First-principles data

We ran DFT (LDA) on the (100) surface of CsNaTe in P4/nmm (13.1 Å film) and found that its ionization potential is 3.99 eV.